First-principles data

[DFT (PBEsol)] Co₃Al (Fm3̄m) (remark: without LO-TO splitting): maximum zone-center phonon frequency (no LO-TO splitting) = 360 cm⁻¹
[HSE06 hybrid DFT] CdHgS2 (Pmc21): calculated E_gap = 1.3 eV
[MS0] NaBeSb (P6₃/mmc): ΔHf = -0.2 eV/atom
[r2SCAN meta-GGA] TiNb2CN2 (I4mm): average volume per atom = 11 Å3/atom
[PBE0] MoCl₃ (R3̄c) (remark: not the ground state): calculated E_gap = 3.1 eV
[HSE06 hybrid DFT] Na₂HgTe (Fm3̄m): average volume per atom = 28 Å3/atom
[GLLB-SC] S (P3₂21), uniaxial strain ε = +1.5% along [0001]: calculated E_gap = 3.5 eV; vs experiment: unstrained S (orthorhombic, Fddd): band gap = 2.6 eV
[r2SCAN meta-GGA] AlB₂N₃ (I4̄m2), +0.75% equibiaxial strain in (110): strain-induced change in total energy = 1.412 meV atom⁻¹, mean in-plane stress σ∥ (positive = tensile) = 4.469 GPa